When Ti4InC2S [P-6m2, hexagonal] is calculated with r²SCAN, the reflectance (450 nm) is 43 %, the reflectance (550 nm) is 51 %, the reflectance (633 nm) is 53 % and the reflectance (650 nm) is 52 %.

We ran r²SCAN on TiMoAl6 [P4/mmm] and found that its reflectance (450 nm) is 56 %, its reflectance (550 nm) is 50 %, its reflectance (633 nm) is 51 % and its reflectance (650 nm) is 53 %.

When Sc3CoC4 [Immm, orthorhombic] is calculated with r²SCAN, the reflectance (450 nm) is 42 %, the reflectance (550 nm) is 44 %, the reflectance (633 nm) is 46 % and the reflectance (650 nm) is 46 %.

We ran r²SCAN on Pt4Au [Immm, orthorhombic] and found that its reflectance (450 nm) is 68 %, its reflectance (550 nm) is 74 %, its reflectance (633 nm) is 77 % and its reflectance (650 nm) is 77 %.

We ran r²SCAN on La3Pd5 [Cmcm, orthorhombic] and found that its reflectance (450 nm) is 47 %, its reflectance (550 nm) is 46 %, its reflectance (633 nm) is 46 % and its reflectance (650 nm) is 46 %.

When Mg3AuIn [C2/m] is calculated with r²SCAN, the reflectance (450 nm) is 76 %, the reflectance (550 nm) is 73 %, the reflectance (633 nm) is 68 % and the reflectance (650 nm) is 67 %.

We ran r²SCAN on La8Mg2In [C2/m, monoclinic] and found that its reflectance (450 nm) is 65 %, its reflectance (550 nm) is 67 %, its reflectance (633 nm) is 67 % and its reflectance (650 nm) is 67 %.

We ran r²SCAN on La3Au4Si4 [Immm, orthorhombic] and found that its reflectance (450 nm) is 51 %, its reflectance (550 nm) is 51 %, its reflectance (633 nm) is 53 % and its reflectance (650 nm) is 53 %.